Computed values

1. 4H-silicon carbide, Sc(Si)–F(C) pair, 4H polytype, charge 0, on the C site with 4 Si at 1.89 Å and the Si site with 4 C at 1.89 to 1.90 Å: r2SCAN meta-GGA 2-atom average of the C net atomic charge (Bader) at 2.5 Å from the defect center -2.60 e, Bader charge of one Si atom 2.5 Å from the defect center (lower value of the 2 types at that distance) 2.02 e, net Bader charge of one silicon atom located 2.5 Å from the center of the defect, for the higher-valued of 2 kinds of site there 2.86 e, net Bader charge of one silicon atom located 2.6 Å from the centre of the defect 2.02 e, net Bader charge of one carbon atom located 2.9 Å from the centre of the defect -2.63 e, 2-atom average of the C net atomic charge (Bader) at 3.0 Å from the defect center -2.76 e
2. (0001) face of ruthenium with 25% of its hcp hollows filled by oxygen in a 2×2 superstructure, C atom (bonded to 2 H, N and C; C-N 1.47 Å, C-C 1.52 Å) of intact adsorbed Hf(NEtMe)4, coverage 0.57 per nm²: r2SCAN on r2SCAN+rVV10 geometries ground-state q_Bader(C) 0.31 e, Bader atomic charge q(C) in the core-hole final state, hole charge counted -0.74 e, change in adsorbate Bader electron population from the ground state to the core-hole state (overestimates electron transfer) 0.51
3. H/Si(100)-(2×1) (1 ML, one H per dimer atom), C atom (in C4H10O2Sb; bonded to 2 H, O and C; one of 2 alike) of the adsorbed product of the step Si-H* + Sb(OEt)3 → Si-Sb(OEt)2* + EtOH, coverage 0.85 per nm²: r2SCAN on r2SCAN+rVV10 geometries (remark: the product may have lower forms) ground-state q_Bader(C) 0.48 e, range of initial-state C 1s core-level shifts among like atoms (max − min) 0.08 eV